First-principles data

Formula  System  Method  Remark  Isotropic hyperfine coupling constant of ¹⁷⁷Hf [MHz]  ¹⁷⁷Hf anisotropic hyperfine parameter b (A∥ = a + 2b) [MHz]
monoclinic HfO₂  W_{Hf}-V_{O} complex, charge +1, spin 1/2, on the O site with 4 Hf at a mean 2.20 Å, about C1 symmetry, nucleus: Hf with 6 O at 2.04 to 2.20 Å, 3.4 Å from the atom with the most spin  DD-PBE0 on HSE06 geometries  hardly checked against measurements for such a metal; the isotropic part lacks core polarization  -20.6  -1.72